Calculations on GeSn2C2 in R3m with GGA-PBEsol yield a mean density of states in a window of roughly ±0.2 eV centred on EF of 0.230 states/eV per atom.
With r2SCAN meta-GGA, we obtain for YGaP2 in P-4m2 (remark: without LO-TO splitting) a top zone-centre optical mode of 341 1/cm.